{"formula": "HoRu2Si2", "sg": "I4/mmm", "xc": "r2SCAN", "remark": "4f levels left out", "calculated bandgap energy [eV]": 0.00}
{"formula": "MnTeS", "sg": "P3m1", "xc": "r2SCAN+rVV10", "reflectance at 450 nm [%]": 43, "reflectance at 550 nm [%]": 48, "reflectance at 633 nm [%]": 46, "reflectance at 650 nm [%]": 45}
{"formula": "CeRu2Si2", "sg": "I4/mmm", "xc": "r2SCAN", "crystal density [g/cc]": 7.72}
{"formula": "Sr4V2O4(Se2O5)(SeO3)4", "sg": "Fdd2", "xc": "r2SCAN", "electron effective mass mn* (density of states) [m0]": 30, "effective density of states at the conduction band edge at 300 K [cm^-3]": 4.1e+21, "energy of the next conduction band above the lowest one [eV]": 0.00, "hole mass [m0]": 7.4, "effective hole mass for density of states calculations [m0]": 4.7, "effective density of states for holes at T = 300 K [cm^-3]": 2.5e+20}
{"formula": "CuPd5Se8", "sg": "F-43m", "xc": "r2SCAN", "enthalpy of formation [eV per atom]": -0.32}
{"formula": "AuSe4S2Br2", "sg": "P-1", "xc": "r2SCAN+rVV10", "magnetic moment per atom [μB/atom]": 0.00}
{"formula": "C6H18N4O7S2", "sg": "P-1", "xc": "r2SCAN+rVV10", "enthalpy of formation [eV per atom]": -0.35}
{"formula": "Ti3Al2", "sg": "R-3m", "xc": "r2SCAN", "ωp [eV]": 2.88, "root mean square (RMS) electron velocity on the Fermi surface [×10⁵ m/s]": 3.22, "ρ0λ product [×10⁻¹⁶ Ω m²]": 20.5, "minimum plasma energy ħω_p [eV]": 2.79, "largest principal value of ωp [eV]": 3.05, "best-axis ρλ [×10⁻¹⁶ Ω m²]": 18.3}
{"formula": "NaLiFeCl5", "sg": "C2/c", "xc": "r2SCAN+U+rVV10", "dNN(Fe–Cl) [Å]": 2.21, "dNN(Li–Cl) [Å]": 2.32, "dNN(Na–Cl) [Å]": 2.65}
{"formula": "Y4ScTe5", "sg": "I4/m", "xc": "r2SCAN+rVV10", "ωp [eV]": 4.58, "root mean square (RMS) electron velocity on the Fermi surface [×10⁵ m/s]": 6.02, "ρ0λ product [×10⁻¹⁶ Ω m²]": 14.9, "minimum plasma energy ħω_p [eV]": 4.32, "largest principal value of ωp [eV]": 5.07, "best-axis ρλ [×10⁻¹⁶ Ω m²]": 12.8}
{"formula": "MnV3O8", "sg": "C2", "xc": "r2SCAN+U", "B/G ratio": 0.43, "longitudinal sound velocity vL [km/s]": 2.80, "speed of sound (transverse waves) [km/s]": 2.11, "average speed of sound [km/s]": 2.26, "ΘD [K]": 237, "minimum lattice thermal conductivity [W/(m·K)]": 0.48}
{"formula": "Cs6OsP4", "sg": "P63mc", "xc": "r2SCAN+rVV10", "avg. Bader charge (Cs) [e]": 0.67, "avg. Bader charge (Os) [e]": 0.01, "avg. Bader charge (P) [e]": -1.00}